DFT results

Q: What does r2SCAN give for a (0001) slab of Ti2MgO4 [R3m]?
A: The γ_surf is 1.5 J/m2.

Task: estimate the r2SCAN result for the (104) surface of YMn2Ge2 [I4/mmm].
Answer: γ_surf 1.2 J/m2